amorphous Se₀.₆₁Sb₀.₃Ge₀.₀₉ by r2SCAN+rVV10 (remark: a learned potential made the glass) → mean Born charge of Ge 2.55 e, mean Born charge of Sb 3.16 e, mean Born charge of Se -1.93 e
amorphous Te₀.₅₁Se₀.₂₆Si₀.₂₃ by r2SCAN+rVV10 (remark: a learned potential made the glass) → mean Born charge of Se -1.41 e, mean Born charge of Si 2.26 e, mean Born charge of Te -0.29 e
La₁₀.₆Ge₉.₂Ti₉.₂Ta₅.₁O₆₅.₈ glass by r2SCAN+rVV10 (remark: a learned potential made the glass) → mean Born charge of Ge 3.61 e, mean Born charge of La 4.37 e, mean Born charge of O -2.31 e, mean Born charge of Ta 5.62 e, mean Born charge of Ti 4.63 e
amorphous Si₀.₂₆Te₀.₂₆Ge₀.₂₄Se₀.₂₄ by r2SCAN+rVV10 (remark: a learned potential made the glass) → mean Born charge of Ge 1.32 e, mean Born charge of Se -1.65 e, mean Born charge of Si 1.54 e, mean Born charge of Te -1.25 e
amorphous arsenic-selenium-sulfur (40 at.% As, 10 at.% Se and 50 at.% S) by r2SCAN+rVV10 (remark: a learned potential made the glass) → mean Born charge of As 1.90 e, mean Born charge of S -1.31 e, mean Born charge of Se -1.03 e
amorphous Hf₀.₅Lu₀.₂₈La₀.₂₂O₁.₇₅ by r2SCAN+rVV10 (remark: a learned potential made the glass) → mean Born charge of Hf 4.80 e, mean Born charge of La 4.22 e, mean Born charge of Lu 3.69 e, mean Born charge of O -2.49 e
amorphous Pb50Bi20Ba10Te20 oxide by r2SCAN+rVV10 (remark: a learned potential made the glass) → mean Born charge of Ba 2.85 e, mean Born charge of Bi 3.54 e, mean Born charge of O -2.34 e, mean Born charge of Pb 2.75 e, mean Born charge of Te 3.31 e
amorphous Si46Ge29Al13B12 oxide by r2SCAN+rVV10 (remark: a learned potential made the glass) → mean Born charge of Al 2.71 e, mean Born charge of B 2.25 e, mean Born charge of Ge 3.24 e, mean Born charge of O -1.63 e, mean Born charge of Si 3.27 e
amorphous Ti₀.₈₅Bi₀.₀₈Si₀.₀₇Ox by r2SCAN+rVV10 (remark: a learned potential made the glass) → mean Born charge of Bi 4.81 e, mean Born charge of O -2.60 e, mean Born charge of Si 4.02 e, mean Born charge of Ti 5.19 e
amorphous Ga₀.₅₉Sn₀.₄₁O₁.₇₁ by r2SCAN+rVV10 (remark: a learned potential made the glass) → mean Born charge of Ga 3.06 e, mean Born charge of O -2.03 e, mean Born charge of Sn 4.06 e
amorphous Al₀.₅₂Ti₀.₂₆Zr₀.₁₃Bi₀.₀₉O₁.₇ by r2SCAN+rVV10 (remark: a learned potential made the glass) → mean Born charge of Al 3.05 e, mean Born charge of Bi 4.11 e, mean Born charge of O -2.22 e, mean Born charge of Ti 4.50 e, mean Born charge of Zr 4.99 e
amorphous Sn₀.₆₅Ge₀.₂₂Zn₀.₁₃O₁.₈₇ by r2SCAN+rVV10 (remark: a learned potential made the glass) → mean Born charge of Ge 3.61 e, mean Born charge of O -1.99 e, mean Born charge of Sn 4.07 e, mean Born charge of Zn 2.27 e
amorphous Si52Y28B20 oxynitride with 48% N by r2SCAN+rVV10 (remark: a learned potential made the glass) → mean Born charge of B 1.99 e, mean Born charge of N -2.32 e, mean Born charge of O -2.05 e, mean Born charge of Si 3.22 e, mean Born charge of Y 3.66 e
amorphous Al60Hf28Si12 oxynitride with 30% N by r2SCAN+rVV10 (remark: a learned potential made the glass) → mean Born charge of Al 2.82 e, mean Born charge of Hf 4.48 e, mean Born charge of N -2.52 e, mean Born charge of O -2.13 e, mean Born charge of Si 3.20 e
amorphous hafnium yttrium aluminum oxynitride (Hf₀.₆Y₀.₂₂Al₀.₁₈O₁.₃₀₉N₀.₃₂₇) by r2SCAN+rVV10 (remark: a learned potential made the glass) → mean Born charge of Al 2.86 e, mean Born charge of Hf 4.69 e, mean Born charge of N -2.97 e, mean Born charge of O -2.46 e, mean Born charge of Y 3.86 e
In₁₉Sn₁₃.₁Ge₄.₄O₆₃.₅ glass by r2SCAN+rVV10 (remark: a learned potential made the glass) → mean Born charge of Ge 3.60 e, mean Born charge of In 3.34 e, mean Born charge of O -2.08 e, mean Born charge of Sn 4.03 e
amorphous Se₀.₅₂As₀.₃₁Te₀.₁₇ by r2SCAN+rVV10 (remark: a learned potential made the glass) → mean Born charge of As 1.89 e, mean Born charge of Se -1.20 e, mean Born charge of Te 0.25 e
Si₂₃.₆La₄.₄Zr₃.₄P₂.₄O₆₆.₃ glass by r2SCAN+rVV10 (remark: a learned potential made the glass) → mean Born charge of La 3.86 e, mean Born charge of O -1.78 e, mean Born charge of P 3.61 e, mean Born charge of Si 3.30 e, mean Born charge of Zr 4.50 e
amorphous Ta₀.₅₂Ge₀.₄₈O₂.₂₆ by r2SCAN+rVV10 (remark: a learned potential made the glass) → mean Born charge of Ge 3.69 e, mean Born charge of O -2.13 e, mean Born charge of Ta 5.80 e
amorphous Si54P30Ti16 oxide by r2SCAN+rVV10 (remark: a learned potential made the glass) → mean Born charge of O -1.70 e, mean Born charge of P 3.66 e, mean Born charge of Si 3.50 e, mean Born charge of Ti 4.26 e
amorphous indium gallium oxide (In₀.₇₅Ga₀.₂₅O₁.₅) by r2SCAN+rVV10 (remark: a learned potential made the glass) → mean Born charge of Ga 2.95 e, mean Born charge of In 3.26 e, mean Born charge of O -2.12 e
amorphous As11Sb10Se79 by r2SCAN+rVV10 (remark: a learned potential made the glass) → mean Born charge of As 1.62 e, mean Born charge of Sb 2.89 e, mean Born charge of Se -0.59 e
amorphous Se₀.₇As₀.₁₆Ge₀.₁₄ by r2SCAN+rVV10 (remark: a learned potential made the glass) → mean Born charge of As 1.83 e, mean Born charge of Ge 2.47 e, mean Born charge of Se -0.91 e
amorphous Hf52Al48 oxynitride with 50% N by r2SCAN+rVV10 (remark: a learned potential made the glass) → mean Born charge of Al 2.83 e, mean Born charge of Hf 4.67 e, mean Born charge of N -2.91 e, mean Born charge of O -2.43 e